Calculated properties

Calculations on Bi2InO4F [No. 12] (+0.8% isotropic strain within the (001) plane) with DFT (PBEsol) yield an onset of strong absorption (10 per μm) of 3.276 eV, a reflectance at 589 nm of 21.41 %, a refractive index at 589 nm of 2.722, an extinction coefficient at 589 nm of 0.002, a refractive index at 193 nm of 2.111 and an extinction coefficient at 193 nm of 1.670.
With DFT (r2SCAN), we obtain for Y5AgSe8 [I-4] an onset of strong absorption (10 per μm) of 2.570 eV, a reflectance at 589 nm of 31.22 %, a refractive index at 589 nm of 3.531, an extinction coefficient at 589 nm of 0.058, a refractive index at 193 nm of 1.876 and an extinction coefficient at 193 nm of 1.928.
Calculations on HgZn5S5Se [No. 156] (ε_[0001] = -0.8%, uniaxial) with DFT (PBEsol) yield an onset of strong absorption (10 per μm) of 2.992 eV, a reflectance at 589 nm of 23.63 %, a refractive index at 589 nm of 2.872, an extinction coefficient at 589 nm of 0.223, a refractive index at 193 nm of 2.419 and an extinction coefficient at 193 nm of 1.947.
Calculations on Li9NSe3 [No. 221] (in the unit cell of Li9NS3) with HSEsol yield an onset of strong absorption (10 per μm) of 5.043 eV, a reflectance at 589 nm of 14.14 %, a refractive index at 589 nm of 2.206, an extinction coefficient at 589 nm of 0.000, a refractive index at 193 nm of 3.276 and an extinction coefficient at 193 nm of 1.782.
Calculations on SbN9 [No. 148] with r2SCAN+D3(BJ) yield an onset of strong absorption (10 per μm) of 3.819 eV, a reflectance at 589 nm of 16.12 %, a refractive index at 589 nm of 2.342, an extinction coefficient at 589 nm of 0.000, a refractive index at 193 nm of 1.627 and an extinction coefficient at 193 nm of 2.052.
Measurements on unstrained Al4CO4 (orthorhombic) find a refractive index of 1.985 (at 589 nm, least principal value). Calculations on Al4CO4 [No. 36] (ε_[100] = +0.5%, uniaxial) with v2-sregTM yield an onset of strong absorption (10 per μm) of 5.206 eV, a reflectance at 589 nm of 9.336 %, a refractive index at 589 nm of 1.880, an extinction coefficient at 589 nm of 0.000, a refractive index at 193 nm of 2.410 and an extinction coefficient at 193 nm of 0.785.
With TASK, we obtain for InAl4N2P3 [No. 119] an onset of strong absorption (10 per μm) of 3.706 eV, a reflectance at 589 nm of 21.51 %, a refractive index at 589 nm of 2.723, an extinction coefficient at 589 nm of 0.123, a refractive index at 193 nm of 2.683 and an extinction coefficient at 193 nm of 2.251.
With HSEsol, we obtain for chalcopyrite-type CuPN2 an onset of strong absorption (10 per μm) of 4.639 eV, a reflectance at 589 nm of 16.00 %, a refractive index at 589 nm of 2.333, an extinction coefficient at 589 nm of 0.000, a refractive index at 193 nm of 2.585 and an extinction coefficient at 193 nm of 0.955.
With hybrid DFT (HSE06), we obtain for PbLaAgSe3 [No. 11] (in the unit cell of BaLaAgSe3) an onset of strong absorption (10 per μm) of 2.762 eV, a reflectance at 589 nm of 28.87 %, a refractive index at 589 nm of 3.317, an extinction coefficient at 589 nm of 0.130, a refractive index at 193 nm of 1.496 and an extinction coefficient at 193 nm of 1.657.
Calculations on BeCd2Te3 [Cmc21] (on the lattice of BeHg2Te3) with hybrid DFT (HSE06) yield an onset of strong absorption (10 per μm) of 3.218 eV, a reflectance at 589 nm of 24.02 %, a refractive index at 589 nm of 2.922, an extinction coefficient at 589 nm of 0.001, a refractive index at 193 nm of 1.762 and an extinction coefficient at 193 nm of 2.457.
With DFT (r2SCAN), we obtain for HfTiGe2O8 [I-4] an onset of strong absorption (10 per μm) of 3.176 eV, a reflectance at 589 nm of 16.43 %, a refractive index at 589 nm of 2.364, an extinction coefficient at 589 nm of 0.000, a refractive index at 193 nm of 2.254 and an extinction coefficient at 193 nm of 1.177.
With rev-vdW-DF2, we obtain for AlSCl [R3m] (+0.8% uniaxial strain along [11-20]) an onset of strong absorption (10 per μm) of 4.742 eV, a reflectance at 589 nm of 13.54 %, a refractive index at 589 nm of 2.165, an extinction coefficient at 589 nm of 0.000, a refractive index at 193 nm of 2.209 and an extinction coefficient at 193 nm of 1.608.
Calculations on Ag6Si2O7 [P2/c] (+3% uniaxial strain along [010], other dimensions held) with r2SCAN0 yield an onset of strong absorption (10 per μm) of 3.764 eV, a reflectance at 589 nm of 12.24 %, a refractive index at 589 nm of 2.076, an extinction coefficient at 589 nm of 0.000, a refractive index at 193 nm of 2.111 and an extinction coefficient at 193 nm of 0.699.
Calculations on LaHfSbO6 [No. 149] with PBEsol0 yield an onset of strong absorption (10 per μm) of 6.633 eV, a reflectance at 589 nm of 9.006 %, a refractive index at 589 nm of 1.858, an extinction coefficient at 589 nm of 0.000, a refractive index at 193 nm of 2.328 and an extinction coefficient at 193 nm of 0.055.
With DFT (PBEsol), we obtain for MgZn5S6 [No. 21] (ε = -3% along [001], all other strain components zero) an onset of strong absorption (10 per μm) of 3.778 eV, a reflectance at 589 nm of 20.59 %, a refractive index at 589 nm of 2.661, an extinction coefficient at 589 nm of 0.001, a refractive index at 193 nm of 2.372 and an extinction coefficient at 193 nm of 2.198.
As measured, CdSnP2 (chalcopyrite, I-42d) has a refractive index of 3.1 (at 1600 nm). Calculations on CdSnP2 [No. 115] with mTASK yield an onset of strong absorption (10 per μm) of 2.084 eV, a reflectance at 589 nm of 28.30 %, a refractive index at 589 nm of 3.191, an extinction coefficient at 589 nm of 0.489, a refractive index at 193 nm of 2.081 and an extinction coefficient at 193 nm of 2.193.
With hybrid DFT (HSE06), we obtain for BaAgPS4 [No. 82] an onset of strong absorption (10 per μm) of 4.199 eV, a reflectance at 589 nm of 12.80 %, a refractive index at 589 nm of 2.114, an extinction coefficient at 589 nm of 0.000, a refractive index at 193 nm of 2.334 and an extinction coefficient at 193 nm of 1.212.
Measurements on Al2SiO5 (Pnma) find a refractive index of 1.66 (sillimanite, at 589 nm, single average value). Calculations on sillimanite (Al2SiO5) with hybrid DFT (HSE06) yield an onset of strong absorption (10 per μm) of 8.590 eV, a reflectance at 589 nm of 5.345 %, a refractive index at 589 nm of 1.601, an extinction coefficient at 589 nm of 0.000, a refractive index at 193 nm of 1.728 and an extinction coefficient at 193 nm of 0.000.
With DD-r2SCANH, we obtain for InAl5As4P2 [P3m1] (at 6 GPa) an onset of strong absorption (10 per μm) of 3.826 eV, a reflectance at 589 nm of 24.51 %, a refractive index at 589 nm of 2.961, an extinction coefficient at 589 nm of 0.000, a refractive index at 193 nm of 2.245 and an extinction coefficient at 193 nm of 3.124.
Measurements on unstrained SiC (moissanite, P63mc) find a refractive index of 2.69 (single crystal). Calculations on SiC [No. 156] (ε_[1-100] = -2%, uniaxial) with EV93 yield an onset of strong absorption (10 per μm) of 4.748 eV, a reflectance at 589 nm of 21.39 %, a refractive index at 589 nm of 2.721, an extinction coefficient at 589 nm of 0.000, a refractive index at 193 nm of 3.942 and an extinction coefficient at 193 nm of 1.509.
Calculations on CN6O [Pnma] (at 1 GPa) with rev-vdW-DF2 yield an onset of strong absorption (10 per μm) of 3.560 eV, a reflectance at 589 nm of 13.50 %, a refractive index at 589 nm of 2.162, an extinction coefficient at 589 nm of 0.000, a refractive index at 193 nm of 1.357 and an extinction coefficient at 193 nm of 1.748.
Calculations on SrAl2P2 [No. 194] with DFT (r2SCAN) yield an onset of strong absorption (10 per μm) of 2.116 eV, a reflectance at 589 nm of 33.61 %, a refractive index at 589 nm of 3.697, an extinction coefficient at 589 nm of 0.461, a refractive index at 193 nm of 1.219 and an extinction coefficient at 193 nm of 2.486.
With MVS, we obtain for SrP3 [No. 12] (remark: doubtful: so small a gap may close between the k-points) an onset of strong absorption (10 per μm) of 1.940 eV, a reflectance at 589 nm of 31.11 %, a refractive index at 589 nm of 3.440, an extinction coefficient at 589 nm of 0.512, a refractive index at 193 nm of 2.084 and an extinction coefficient at 193 nm of 2.132.
With DFT (PBEsol), we obtain for Fr2NiH4 [No. 139] (at p = 4.5 GPa) an onset of strong absorption (10 per μm) of 2.558 eV, a reflectance at 589 nm of 16.67 %, a refractive index at 589 nm of 2.330, an extinction coefficient at 589 nm of 0.309, a refractive index at 193 nm of 2.135 and an extinction coefficient at 193 nm of 0.901.
With DFT (PBEsol), we obtain for SnGe2SiS8 [No. 81] (in the unit cell of SnGe2SiSe8) an onset of strong absorption (10 per μm) of 2.494 eV, a reflectance at 589 nm of 24.04 %, a refractive index at 589 nm of 2.924, an extinction coefficient at 589 nm of 0.001, a refractive index at 193 nm of 1.789 and an extinction coefficient at 193 nm of 1.831.
Calculations on PbHgZn2Te4 [No. 156] with DFT (PBEsol) yield an onset of strong absorption (10 per μm) of 1.335 eV, a reflectance at 589 nm of 36.05 %, a refractive index at 589 nm of 3.846, an extinction coefficient at 589 nm of 0.757, a refractive index at 193 nm of 1.188 and an extinction coefficient at 193 nm of 2.085.
With PBE0-1/3, we obtain for AgSbO2 [No. 28] an onset of strong absorption (10 per μm) of 4.525 eV, a reflectance at 589 nm of 15.72 %, a refractive index at 589 nm of 2.314, an extinction coefficient at 589 nm of 0.000, a refractive index at 193 nm of 2.502 and an extinction coefficient at 193 nm of 1.347.
Experimentally, CdSiP2 (I-42d) has a refractive index of 3.414 (at 632.8 nm, in the basal plane, 300 K). Calculations on CdSiP2 [No. 115] with DFT (r2SCAN) yield an onset of strong absorption (10 per μm) of 2.550 eV, a reflectance at 589 nm of 30.29 %, a refractive index at 589 nm of 3.438, an extinction coefficient at 589 nm of 0.177, a refractive index at 193 nm of 1.636 and an extinction coefficient at 193 nm of 2.800.
Calculations on RaPtCl6 [No. 166] with DFT (r2SCAN) yield an onset of strong absorption (10 per μm) of 2.626 eV, a reflectance at 589 nm of 18.32 %, a refractive index at 589 nm of 2.495, an extinction coefficient at 589 nm of 0.054, a refractive index at 193 nm of 1.363 and an extinction coefficient at 193 nm of 0.182.
With DD-RSH-CAM, we obtain for FrRbK2Cl4 [P2/m] (on the lattice of CsRbK2Cl4) an onset of strong absorption (10 per μm) of 8.950 eV, a reflectance at 589 nm of 3.947 %, a refractive index at 589 nm of 1.496, an extinction coefficient at 589 nm of 0.000, a refractive index at 193 nm of 1.603 and an extinction coefficient at 193 nm of 0.000.
Calculations on HfZrSi2C4 [No. 156] (+1.5% isotropic strain within the (0001) plane) with DFT (PBEsol) yield an onset of strong absorption (10 per μm) of 1.017 eV, a reflectance at 589 nm of 31.48 %, a refractive index at 589 nm of 3.399, an extinction coefficient at 589 nm of 0.701, a refractive index at 193 nm of 2.210 and an extinction coefficient at 193 nm of 2.442.
With r2SCAN+rVV10, we obtain for Pb2Li2STeF2 [No. 99] an onset of strong absorption (10 per μm) of 3.033 eV, a reflectance at 589 nm of 23.66 %, a refractive index at 589 nm of 2.893, an extinction coefficient at 589 nm of 0.051, a refractive index at 193 nm of 1.468 and an extinction coefficient at 193 nm of 1.883.